First-principles data

Crystal, Case, Method, Remark, "Al 2p3/2 BE (vs. E_vac of the adsorbate-free surface, one-point calibration to experiment) [eV]"
amorphous Al2O3 with 7.2 OH groups/nm², "surface Al atom (bonded to 4 O, and to C of the adsorbate; 1.6 Å below the adsorbate-free surface's top heavy atom) beside intact adsorbed MgCp2, θ = 0.90 nm⁻²", r2SCAN ΔSCF on r2SCAN+rVV10 geometries, "its lab check passed, but had no case like this; one small patch, and a learned potential made the glass; the surface is metastable, as it has a lower form; partly dissociated, with a bond stretched by over 18%; its calibration, in a metal, may not carry over; a bond of the surface opens", 79.32